First-principles data

r2SCAN on r2SCAN+rVV10 geometries gives one N2 molecule in hydrogenated amorphous carbon (a-C:H, 36 at.% H, C<sub>96</sub>H<sub>54</sub> cell) (at one cell's bottleneck, in a ring of 25 C atoms, centred 1.52 Å from the nearest atom of the undisturbed glass, closest contact N to H 2.10 Å) (remark: not checked against measurements; the glass is a bond-switching model; for the intact gas, which may also react with the glass) a barrier to permeation (highest point of the easiest path through the glass, relative to the free gas) of 2.13 eV and a barrier to diffusion (highest point of the easiest path through the glass, relative to the lowest site) of 1.56 eV.